Simulation summary

r2SCAN+rVV10 run on α-quartz SiO2(0001) slab terminated with 9.7 fluorine atoms per nm², etch step (*O)SiF3 + HF(g) + HF(g) → *OH + HF(g) + SiF4(g) (HF breaking the last Si-O back bond, with a second HF as the proton's relay; once the site has reacted with 1 HF), 1.44 nm² slab model (remark: this method missed its lab check on barriers; a higher saddle may lie on the way; the saddle covers only a later part of the step) finished: transition-state energy (relative to the separated reactants) = 0.60 eV
r2SCAN run on a-InGaZnO4 (low density, 4.75 g/cc), In atom (with a share of the trapped electrons; neighbours O at 2.13, 2.15, 2.25 and 2.33 Å; nearest metal In at 2.96 Å; 1.65 Å from the defect) at an O vacancy (charge 0; the missing O was bonded to 3 In; nearest metals In at 1.7 Å, In at 1.9 Å, In at 2.0 Å, Zn at 3.1 Å and Zn at 3.4 Å) (remark: a learned potential made the glass) finished: gain of s electrons in the atom's sphere (relative to the same atom without the defect) = 0.11
harmonic transition-state theory on optB88-vdW//rev-vdW-DF2 run on elementary step CNH* → NH* + C* on Mo3Si(110) with Si termination (remark: the same calculation in rev-vdW-DF2 missed its lab check on barriers) finished: log10 of the forward rate constant in s⁻¹ (200 °C) = -1.3, log10 of the forward rate constant in s⁻¹ (300 °C) = 0.8, log10 of the forward rate constant in s⁻¹ (400 °C) = 2.3, log10 of the backward rate constant in s⁻¹ (300 °C, per site at unit coverages) = 2.8
r2SCAN+rVV10 run on clean Cu(111) surface, reaction HfI4 → HfI3* + I* at a full inhibitor layer of 3-hexyne (bound by hexyne → C6H9* + ½ H2; 2.7 per nm²), slab cell with a surface area of 1.48 nm² (remark: the inhibitors move aside, over an unknown barrier) finished: reacting Hf-I distance at the transition state = 3.98 Å, reacting I-Cu distance at the transition state = 2.82 Å